First-principles data

compound  space group  case  functional  remark  conduction-band effective mass [m_e]  experiment
rock-salt LiF  -  +0.5% uniaxial strain along [001]  DFT-r2SCAN  -  0.88  -
Hf4Ni4Sn3Ge  P-43m  -  DFT-PBEsol  -  0.51  -
RbICl2  R-3m  -  DFT-r2SCAN  -  1.06  -
ordered SrSe0.25S0.75  Pm-3m  -  DFT-PBE  -  0.38  -
AlPS4  I-4  -  SCAN  -  0.84  -
AlBN2  Cm  -  DFT (LDA)  -  0.71  -
BaMg2SbAs  C2/m  -  DFT-PBEsol  -  0.35  -
antifluorite Rb2Te  -  -  DFT-PBE  -  0.30  -
ScAgSe2 (scandium silver selenide)  P-3m1  +1.5% biaxial strain in the (0001) plane, other dimensions held  DFT (LDA)  -  0.49  -
zinc-blende BP  F-43m  at 10 GPa  GFN1-xTB (tight binding)  -  0.51  BP (zincblende, F-43m) at ambient pressure: electron mass 0.67 m_e (300 K)
GaAl2N3  I4/mmm  +3% uniaxial strain along [100]  DFT-PBEsol  -  0.35  -
LiIS3  P6_3  -  PBEsol+D3  -  0.64  -
2H-SiC  -  +2.25% shear strain between [0001] and [11-20]  DFT-PBE  -  0.36  unstrained SiC (phase not stated): electron mass 0.6 m_e (mean value)
cubic BaSnO3  Pm-3m  at 5 GPa  PBE+D3(BJ)+SOC  -  0.13  BaSnO3 (cubic perovskite, Pm-3m): electron mass 0.19 m_e (film, 1.6e+19 carriers per cm³, n-type doped)
ScInGaN3 (scandium indium gallium nitride)  P3m1  -  PW91  -  0.37  -
B2NP  P-4m2  -  DFT-PBEsol  doubtful: the gap is so narrow that the bands may be inverted  0.23  -